First-principles data

Task: estimate the GGA-PBE result for a (11-20) film of AlBN2 (thickness of about 7 Å, with substitution of the outermost N by P).
Answer: E_vac − E_CBM 3.62 eV

Q: What does HSE06@PBE give for the (010) surface plane of GaInN2 (space group Cm, monoclinic) (6.7 Å thick layer)?
A: The E_vac − E_CBM is 4.39 eV.

Q: What does HSEsol give for the (11-20) surface of In2AsSb (space group P3m1) (6.8 Å film)?
A: The E_vac − E_CBM is 4.16 eV.

Task: estimate the HSE06@PBE result for the (110) surface plane of 3C-silicon carbide (space group F-43m, cubic) (slab thickness 7.7 Å, H-passivated).
Answer: E_vac − E_CBM 2.67 eV

Task: estimate the PBE+D4 result for the (11-20) surface plane of Ga2PSb (space group R3m, rhombohedral) (6.2 Å thick layer).
Answer: E_vac − E_CBM 4.73 eV

Task: estimate the PBE+D3(BJ) result for a sheet of α-stannous oxide (3L).
Answer: E_vac − E_CBM 3.78 eV
Experiment gives SnO (P4/nmm) an electron affinity of 3.8 eV (printed film about 4 nm thick, UPS).

Q: What does r2SCAN+D4 give for a sheet of BiSbSeTe2 (space group R3m, rhombohedral) (1L) (remark: doubtful)?
A: The E_vac − E_CBM is 4.07 eV.

Task: estimate the HSE06@PBE result for the (001) surface plane of rutile hafnia (6.4 Å thick layer).
Answer: E_vac − E_CBM 1.92 eV
When HfO2 (phase not stated) is measured, the electron affinity is 2.5 eV.

Q: What does GGA-PBE give for the (110) surface plane of ZB gallium(III) arsenide (4.1 Å thick layer)?
A: The E_vac − E_CBM is 3.72 eV.
Experiment gives it an electron affinity of 4.07 eV (single crystal, (110) face, photoelectric threshold minus gap).

Q: What does r²SCAN give for the (100) surface of Y4SeSTe4 (space group Imm2) (6.7 Å film)?
A: The E_vac − E_CBM is 3.45 eV.

Q: What does HSE06+D3(BJ) give for the (100) surface plane of Al5PAs4 (space group Imm2, orthorhombic) (6.0 Å thick layer)?
A: The E_vac − E_CBM is 4.99 eV.

Q: What does optB88-vdW give for the (10-10) surface plane of wurtzite cadmium selenide (18.7 Å thick layer)?
A: The E_vac − E_CBM is 4.97 eV.
When CdSe (P63mc) is measured, the electron affinity is 4.95 eV (approximate value).

Task: estimate the HSE06@PBE result for a sheet of GaIn5Te2Se4 (remark: doubtful).
Answer: E_vac − E_CBM 4.13 eV

Task: estimate the GGA-PBEsol result for the (110) surface plane of AlGa2Sb3 (space group C222_1, orthorhombic) (5.8 Å thick layer).
Answer: E_vac − E_CBM 4.10 eV

Q: What does GGA-PBEsol give for the (100) surface plane of SnHfS4 (space group P2_1, monoclinic) (12.4 Å thick layer)?
A: The E_vac − E_CBM is 5.92 eV.

Task: estimate the WC result for the (111) surface plane of cubic strontium fluoride (space group Fm-3m, cubic) (16.6 Å thick layer).
Answer: E_vac − E_CBM 1.19 eV

Q: What does PBE+U give for the (100) surface plane of zirconium titanate (ZrTiO4) (space group Pmn2_1, orthorhombic) (5.9 Å thick layer)?
A: The E_vac − E_CBM is 3.15 eV.

Q: What does PBE+D3(BJ) give for a sheet of Sn3HfSe8 (space group P-3m1, trigonal) (1L)?
A: The E_vac − E_CBM is 5.66 eV.

Q: What does LAK give for the (001) surface of TiO2 (space group Pnma) (9.1 Å film)?
A: The E_vac − E_CBM is 3.90 eV.
In experiments on TiO2 (phase not stated), the electron affinity is 4.1 eV (from conduction band minimum versus vacuum).

Task: estimate the GGA-PBEsol result for the (010) surface of Cd3ZnSe4 (space group Cm) (4.2 Å film).
Answer: E_vac − E_CBM 3.68 eV

Task: estimate the AM05 result for the (11-20) surface plane of Cd2SSe (space group P3m1, trigonal) (6.3 Å thick layer).
Answer: E_vac − E_CBM 3.86 eV

Q: What does r²SCAN give for the (001) surface of GaAlS3 (space group C2/m) (6.8 Å film)?
A: The E_vac − E_CBM is 4.45 eV.

Task: estimate the r2SCAN+D3(BJ) result for a sheet of Ga2SeS (space group P6_3mc, hexagonal) (1L) (remark: doubtful).
Answer: E_vac − E_CBM 3.78 eV

Task: estimate the HSE06@PBE result for the (110) surface plane of cubic indium(III) phosphide (space group F-43m, cubic) (8.4 Å thick layer).
Answer: E_vac − E_CBM 3.84 eV
In experiments on it, the electron affinity is 4.38 eV (single crystal, (110) face, photoelectric threshold minus gap).

Task: estimate the GGA-PBE result for the (110) surface plane of gallium antimonide-I (4.4 Å thick layer).
Answer: E_vac − E_CBM 3.90 eV
Experimentally, it has an electron affinity of 4.06 eV (single crystal, (110) face, photoelectric threshold minus gap).

Task: estimate the LDA result for the (001) surface of Hf2N2O (space group C2/c) (9.6 Å film).
Answer: E_vac − E_CBM 2.33 eV

Task: estimate the r²SCAN result for the (0001) surface of hexagonal La2O3 (space group P-3m1) (12.1 Å film).
Answer: E_vac − E_CBM 1.23 eV
Measurements on La2O3 (P-3m1) find an electron affinity of 1.9 eV.

Q: What does HSE06@PBE give for the (100) surface plane of CaBa2B2O6 (space group C2/m, monoclinic) (8.4 Å thick layer)?
A: The E_vac − E_CBM is 0.96 eV.

Q: What does GGA-PBEsol give for the (11-20) surface plane of CSi7 (space group P3m1, trigonal) (9.1 Å thick layer)?
A: The E_vac − E_CBM is 4.52 eV.

Q: What does PBE+D3(BJ) give for the (010) surface plane of Al2GaN3 (space group Imm2, orthorhombic) (9.4 Å thick layer)?
A: The E_vac − E_CBM is 3.43 eV.

Q: What does optB86b-vdW give for the (110) surface plane of cubic aluminum antimonide (8.7 Å thick layer)?
A: The E_vac − E_CBM is 4.29 eV.
In experiments on it, the electron affinity is 3.65 eV (single crystal, (110) face, photoelectric threshold minus gap).

Task: estimate the LAK result for the (110) surface of zinc-blende SiGe (space group F-43m) (17.7 Å film, hydrogen-capped).
Answer: E_vac − E_CBM 3.28 eV